DFT results

Calculations on *Ni(CO)4 → *Ni(CO)3 + *CO on NiSi(111) (Ni/Si-terminated, Si precoverage 5.2 nm⁻²) (1.16 nm² surface supercell) with r2SCAN+rVV10//rev-vdW-DF2 (remark: the same calculation in rev-vdW-DF2 missed its lab check on clean surfaces' barriers; the surface itself rearranges; an adsorbed state may be short-lived; the barrier may be far too high, as the top wasn't joined to the reactant; no saddle, as the path falls straight to the products) yield an energy of the highest point on the proposed path relative to the adsorbed reactant of 0.38 eV.
With r2SCAN+rVV10//rev-vdW-DF2, we obtain for Mo(C2H4)Cl4(a) → MoCl4(a) + C2H4(a) on the molybdenum (110) surface (remark: the same calculation in rev-vdW-DF2 missed its lab check; no saddle was found on the path) an energy of the highest point on the proposed path relative to the adsorbed reactant of 0.86 eV.
Calculations on the reaction AlCpI2* → AlCpI* + I* on Al/Ir-terminated IrAl(110) with optB88-vdW//rev-vdW-DF2 (remark: the same calculation in rev-vdW-DF2 missed its lab check; no saddle was found on the path) yield an energy of the highest point on the proposed path relative to the adsorbed reactant of 0.29 eV and a maximum energy along the proposed reaction path, relative to the gas-phase reactant of -3.14 eV.
Calculations on the reaction Al(CH3CH(CH2)CH3)(Cp)* → Al(Cp)* + CH3CH(CH2)CH3* on Al-terminated Al3Ti(110) with r2SCAN+rVV10//rev-vdW-DF2 (remark: the same calculation in rev-vdW-DF2 missed its lab check; no saddle, as the path falls straight to the products) yield an energy of the highest point on the proposed path relative to the adsorbed reactant of 0.09 eV.
With r2SCAN+rVV10//rev-vdW-DF2, we obtain for the reaction AlH2Cl* → AlH2* + Cl* on Al/Ni-terminated NiAl(110) (remark: the same calculation in rev-vdW-DF2 missed its lab check; no saddle was found on the path) an energy of the highest point on the proposed path relative to the adsorbed reactant of 0.50 eV and a maximum energy along the proposed reaction path, relative to the gas-phase reactant of -1.88 eV.
Calculations on the surface reaction Al(CH3CH(CH2)CH3)Cl2(ads) → Al(CH3CH(CH2)CH3)Cl(ads) + Cl(ads) on RhAl(110) with Al/Rh termination with optB88-vdW//rev-vdW-DF2 (remark: the same calculation in rev-vdW-DF2 missed its lab check; no saddle was found on the path) yield an energy of the highest point on the proposed path relative to the adsorbed reactant of 0.13 eV and a maximum energy along the proposed reaction path, relative to the gas-phase reactant of -1.96 eV.
With RPBE//rev-vdW-DF2, we obtain for Ir(PF3)3(a) → Ir(PF3)2(a) + PF3(a) on the iridium (111) surface (remark: no saddle, as the path falls straight to the products) an energy of the highest point on the proposed path relative to the adsorbed reactant of 0.19 eV.
Calculations on the reaction Al(N(CH3)2)(CH3)2* → Al(N(CH3)2)(CH3)* + CH3* on Al-terminated γ-TiAl(110) with optB88-vdW//rev-vdW-DF2 (remark: the same calculation in rev-vdW-DF2 missed its lab check; no saddle was found on the path; the top lies below the separated reactants or products) yield an energy of the highest point on the proposed path relative to the adsorbed reactant of -0.05 eV and a maximum energy along the proposed reaction path, relative to the gas-phase reactant of -1.81 eV.
Calculations on the reaction RhCp(CO)2* → Rh(CO)2* + (Cp)* on Rh(211) with rev-vdW-DF2 (remark: this method missed its lab check; a bond is so stretched that an adsorbate may be little more than its pieces; it probably has a faster way to split; no saddle was found on the path) yield an energy of the highest point on the proposed path relative to the adsorbed reactant of 0.31 eV.
With RPBE//rev-vdW-DF2, we obtain for the surface reaction Ta(NH)F(ads) → Ta(HF)N(ads) on N-terminated ε-TaN(10-11) (remark: no saddle, and the path may rise further; the top lies below the separated reactants or products) an energy of the highest point on the proposed path relative to the adsorbed reactant of 2.93 eV.
With r2SCAN+rVV10//rev-vdW-DF2, we obtain for the reaction of adsorbed Ti(NH)F to give adsorbed Ti(HF)N on a slab of TiN(100) terminated by N/Ti (remark: the same calculation in rev-vdW-DF2 missed its lab check; probably too high; no saddle, and the path may rise further; a reactant or product has no intact minimum) an energy of the highest point on the proposed path relative to the adsorbed reactant of 3.00 eV.
With optB88-vdW//rev-vdW-DF2, we obtain for the reaction Ru(C6H6)(chd)* → Ru(chd)* + C6H6* on Ru(10-15) (chd: 1,3-cyclohexadiene) (remark: the same calculation in rev-vdW-DF2 missed its lab check; no saddle, as the path falls straight to the products) an energy of the highest point on the proposed path relative to the adsorbed reactant of 0.00 eV and a maximum energy along the proposed reaction path, relative to the gas-phase reactant of -3.79 eV.
Calculations on SiH2Cl2(a) → SiHCl2(a) + H(a) on the Si-terminated (111) face of TiSi2, Strukturbericht C54 with RPBE//rev-vdW-DF2 (remark: no saddle, as the path falls straight to the products; the reactant is unbound in this method, so this means little; the top lies below the separated reactants or products) yield an energy of the highest point on the proposed path relative to the adsorbed reactant of -0.12 eV.
With rev-vdW-DF2, we obtain for the surface reaction SiI2_ads → SiI_ads + I_ads on single-crystal Cu(111) (remark: this method missed its lab check; no saddle was found on the path) an energy of the highest point on the proposed path relative to the adsorbed reactant of 0.00 eV and a maximum energy along the proposed reaction path, relative to the gas-phase reactant of -2.27 eV.
With RPBE//rev-vdW-DF2, we obtain for the reaction SiHCl3* → SiCl3* + H* on Co/Si-terminated CoSi2(110) (remark: it probably has a faster way to split; no saddle was found on the path; the reactant is unbound in this method, so this means little; the top lies below the separated reactants or products) an energy of the highest point on the proposed path relative to the adsorbed reactant of -0.11 eV.
With optB88-vdW//rev-vdW-DF2, we obtain for the reaction SiIOH* → OH* + SiI* on Si-terminated tetragonal MoSi2(112) (remark: the same calculation in rev-vdW-DF2 missed its lab check; no saddle, as the path falls straight to the products; further bonds break past the saddle) an energy of the highest point on the proposed path relative to the adsorbed reactant of 0.20 eV.
Calculations on the reaction AlH(N(CH3)2)2* → Al(N(CH3)2)2* + H* on Al-terminated Al3Ta(110) with r2SCAN+rVV10//rev-vdW-DF2 (remark: the same calculation in rev-vdW-DF2 missed its lab check; no saddle was found on the path; the top lies below the separated reactants or products) yield an energy of the highest point on the proposed path relative to the adsorbed reactant of 0.79 eV and a maximum energy along the proposed reaction path, relative to the gas-phase reactant of -2.52 eV.
Calculations on the reaction Mo(Cp)* → Mo* + (Cp)* on Mo/N-terminated β-Mo2N(001) with RPBE//rev-vdW-DF2 (remark: no saddle, and the path may rise further; the top lies below the separated reactants or products) yield an energy of the highest point on the proposed path relative to the adsorbed reactant of 1.60 eV.
With RPBE//rev-vdW-DF2, we obtain for SiClI_ad → SiCl_ad + I_ad on IrSi (011) (Si-terminated, axes b < a < c) (remark: no saddle, as the path falls straight to the products) an energy of the highest point on the proposed path relative to the adsorbed reactant of 0.30 eV.
Calculations on the reaction Al(CH3CH(CH2)CH3)2(acac)* → Al(CH3CH(CH2)CH3)2* + acac* on Al-terminated RuAl(100) (acac: acetylacetonate) with RPBE//rev-vdW-DF2 (remark: a lower path, on which other bonds change too, may exist; a much lower path may exist; no saddle, and the path may rise further) yield an energy of the highest point on the proposed path relative to the adsorbed reactant of 2.24 eV and a maximum energy along the proposed reaction path, relative to the gas-phase reactant of 1.55 eV.
With optB88-vdW//rev-vdW-DF2, we obtain for the reaction W((CH3)3CN)* → W* + (CH3)3CN* on Si-terminated tetragonal WSi2(112) (remark: the same calculation in rev-vdW-DF2 missed its lab check; no saddle was found on the path) an energy of the highest point on the proposed path relative to the adsorbed reactant of 1.33 eV.
Calculations on the H-elimination step SiH3N(C(CH3)(NCH3))(CH3)(ad) → SiH2N(C(CH3)(NCH3))(CH3)(ad) + H(ad) on the Ru/Si termination of CsCl-structure RuSi(110) with RPBE//rev-vdW-DF2 (remark: it probably has a faster way to split; no saddle was found on the path) yield an energy of the highest point on the proposed path relative to the adsorbed reactant of 0.64 eV and a maximum energy along the proposed reaction path, relative to the gas-phase reactant of -0.11 eV.
With rev-vdW-DF2, we obtain for the reaction SiHF3* → SiF3* + H* on W(110) (remark: this method missed its lab check; it probably has a faster way to split; no saddle was found on the path) an energy of the highest point on the proposed path relative to the adsorbed reactant of 0.05 eV and a maximum energy along the proposed reaction path, relative to the gas-phase reactant of -0.17 eV.
Calculations on SiH3OH(a) → SiH2OH(a) + H(a) on the Si-terminated (110) face of Mo3Si with RPBE//rev-vdW-DF2 (remark: no saddle was found on the path; the top lies below the separated reactants or products) yield an energy of the highest point on the proposed path relative to the adsorbed reactant of 0.20 eV and a maximum energy along the proposed reaction path, relative to the gas-phase reactant of -0.76 eV.